First-principles data

F bound to the Al vacancy in trigonal Al3Ni2 [P-3m1] (energetically preferred Al site, 2 Al in the coordination shell of F, a single Ni transferred to the Al sublattice from its normal position) was studied in r2SCAN, where its partial charge on fluorine from Bader analysis equals -1.01 e and its V_Bader(F) equals 12.4 Å^3.
Within r²SCAN on r²SCAN+rVV10 geometries, an F atom (bonded to As of the surface) of reacted F2 (split into F (on As) and F (on Ga)) on pristine GaAs(110) (adsorbed at a surface density of 0.74 × 10¹⁴ per cm²) (remark: other products may be lower) is found to have a ground-state QTAIM charge of F of -0.66 e, a Bader charge on F in the core-hole state, including the charge of the hole of 0.01 e and an extra electrons in the adsorbate's Bader volumes with the core hole relative to the ground state (overestimate of charge transfer) of 0.31.
An F atom (in a molecule with no bond to the surface; bonded to Cl; accepting an H bond from O; one of 2 alike) of intact adsorbed ClF3 on a-InGaZnO4 (6.9 OH/nm²) (adsorbed at a surface density of 0.86 × 10¹⁴ per cm²) was studied in r²SCAN on r²SCAN+rVV10 geometries (remark: one small patch, and a learned potential made the glass; the surface is metastable, as it has a lower form; at best metastable, as a reacted form is lower), where its ground-state QTAIM charge of F equals -0.47 e and its spread of initial-state F 1s binding-energy shifts over like sites (maximum minus minimum) equals 0.33 eV.
An F atom (bonded to As of the surface) of reacted XeF2 (split into Xe (with no bond to the surface), F (on Ga) and F (on As)) on pristine In0.5Ga0.5As(110) (adsorbed at a surface density of 0.69 × 10¹⁴ per cm²) was studied in r²SCAN on r²SCAN+rVV10 geometries (remark: the alloy is an ordered stand-in; other products may be lower), where its ground-state QTAIM charge of F equals -0.68 e, its Bader charge on F in the core-hole state, including the charge of the hole equals 0.00 e and its extra electrons in the adsorbate's Bader volumes with the core hole relative to the ground state (overestimate of charge transfer) equals 0.31.
An F atom (bonded to Si of the surface; one of 3 alike) of reacted ClF3 (split into Cl (on Si) and 3 × F (on Si)) on Si0.5Ge0.5(100)-(2×1) with the dangling bond of every dimer atom saturated by one Cl (adsorbed at a surface density of 0.82 × 10¹⁴ per cm²) was studied in r²SCAN on r²SCAN+rVV10 geometries (remark: one random arrangement of the alloy; other products may be lower), where its ground-state QTAIM charge of F equals -0.85 e, its Bader charge on F in the core-hole state, including the charge of the hole equals -0.05 e, its extra electrons in the adsorbate's Bader volumes with the core hole relative to the ground state (overestimate of charge transfer) equals 0.17 and its spread of initial-state F 1s binding-energy shifts over like sites (maximum minus minimum) equals 0.37 eV.
An F atom (bonded to C; F-C 1.42 Å; one of 3 alike) of intact adsorbed hexafluorobutadiene on clean, distorted cubic TaN(100) surface (adsorbed at a surface density of 0.65 × 10¹⁴ per cm²) was studied in r²SCAN on r²SCAN+rVV10 geometries (remark: the thin slab distorts; the surface is metastable, as it has a lower form; at best metastable, as a reacted form is lower), where its ground-state QTAIM charge of F equals -0.67 e, its Bader charge on F in the core-hole state, including the charge of the hole equals 0.01 e, its extra electrons in the adsorbate's Bader volumes with the core hole relative to the ground state (overestimate of charge transfer) equals 0.50 and its spread of initial-state F 1s binding-energy shifts over like sites (maximum minus minimum) equals 0.53 eV.
An F atom (in F5W; bonded to W; one of 5 alike) of reacted WF6 (split into F5W (on N) and F (on Si)) on amorphous Si3N4 with 4.3 F and 4.3 NH per nm² (coverage 0.86 per nm²) was studied in r²SCAN on r²SCAN+rVV10 geometries (remark: one small patch, and a learned potential made the glass; the surface is metastable, as it has a lower form; other products may be lower; less sure, as electrons probably drifted into a level that the hole pulls down), where its Bader charge on F in the core-hole state, including the charge of the hole equals 0.06 e and its extra electrons in the adsorbate's Bader volumes with the core hole relative to the ground state (overestimate of charge transfer) equals 0.30.
Within r²SCAN on r²SCAN+rVV10 geometries, an F atom (bonded to 2 In of the surface; one of 2 alike) of reacted ClF3 (split into Cl (on In and P), 2 × F (on In) and F (on P)) on pristine InP(110) (adsorbed at a surface density of 0.68 × 10¹⁴ per cm²) (remark: other products may be lower) is found to have a ground-state QTAIM charge of F of -0.79 e, a Bader charge on F in the core-hole state, including the charge of the hole of -0.05 e and an extra electrons in the adsorbate's Bader volumes with the core hole relative to the ground state (overestimate of charge transfer) of 0.24.
Within r²SCAN on r²SCAN+rVV10 geometries, an F atom (in F6Mo; bonded to Mo, and to Zn of the surface; one of 3 alike) of reacted MoF6 (turned into F6MoO (with O from the slab, on Zn)) on wurtzite ZnO(10-10) hydroxylated to 3.0 terminal and 3.0 bridging OH plus 3.0 adsorbed H2O per nm² (adsorbed at a surface density of 0.75 × 10¹⁴ per cm²) (remark: other products may be lower) is found to have a ground-state QTAIM charge of F of -0.73 e, a Bader charge on F in the core-hole state, including the charge of the hole of -0.03 e, an extra electrons in the adsorbate's Bader volumes with the core hole relative to the ground state (overestimate of charge transfer) of 0.25 and a spread of initial-state F 1s binding-energy shifts over like sites (maximum minus minimum) of 0.22 eV.
An F atom (in F4S; bonded to S, and to La of the surface; F-S 1.58 Å, F-surface La 3.00 Å) of reacted SF6 (split into F4S (on La) and 2 × F (on La)) on bare (0001)-oriented slab of hexagonal La2O3 (adsorbed at a surface density of 0.83 × 10¹⁴ per cm²) was studied in r²SCAN on r²SCAN+rVV10 geometries (remark: other products may be lower), where its ground-state QTAIM charge of F equals -0.67 e.